Computed values

According to r2SCAN meta-GGA, MgCu4Zn (F-43m) has a mean atoms-in-molecules (AIM) basin volume for Mg of 5.8 Å^3, a mean atoms-in-molecules (AIM) basin volume for Cu of 14.6 Å^3 and a mean atoms-in-molecules (AIM) basin volume for Zn of 15.8 Å^3.
According to r2SCAN meta-GGA, Tl2Cr2O7 (P-1) has a mean atoms-in-molecules (AIM) basin volume for Tl of 27.5 Å^3, a mean atoms-in-molecules (AIM) basin volume for Cr of 7.3 Å^3 and a mean atoms-in-molecules (AIM) basin volume for O of 16.4 Å^3.
According to r2SCAN+rVV10, 1T-VS2 has a mean atoms-in-molecules (AIM) basin volume for V of 8.6 Å^3 and a mean atoms-in-molecules (AIM) basin volume for S of 22.1 Å^3.
At the r2SCAN+rVV10 level, Cs3Pb2Cl9 (P-3m1) shows a mean atoms-in-molecules (AIM) basin volume for Cs of 38.2 Å^3, a mean atoms-in-molecules (AIM) basin volume for Pb of 19.2 Å^3 and a mean atoms-in-molecules (AIM) basin volume for Cl of 32.5 Å^3.